First-principles data

r2SCAN50 gives trigonal Hg<sub>5</sub>ZnSe<sub>5</sub>Te (#143) a calculated bandgap of 2.4 eV.

r2SCAN+D3(BJ) gives α-CF4 (C2/c) (at 2 GPa) a conduction-band effective mass of 0.65 m_e.

MS0 gives NaAg3HfS4 (Ima2) a conduction-band effective mass of 0.46 m_e.

PET-MAD-S 1.6 (machine-learned potential) gives orthorhombic In<sub>3</sub>GaN<sub>2</sub>As<sub>2</sub> (#25) a formation energy of -0.1 eV per atom.

r2SCAN gives tetragonal CdHfF<sub>6</sub> (#123) (remark: doubtful: two programs disagree under PBEsol) a minimum distance from F to its nearest neighbors of 1.902 Å.

PBEsol predicts that BeAg2TiTe4 (Ama2) has a volume of 28 Å3/atom.

PET-OMat-S (machine-learned potential) predicts that monoclinic Sc<sub>2</sub>Hf<sub>2</sub>Pd<sub>9</sub>Pt<sub>3</sub> (#12) has a volume of 16 Å3/atom.

PBEsol predicts that hexagonal Sr<sub>2</sub>Ni<sub>4</sub>Mg<sub>3</sub>Zn<sub>3</sub> (#191) has a lowest optical-branch frequency at the BZ center (negative for an imaginary mode) of -38.66 cm⁻¹.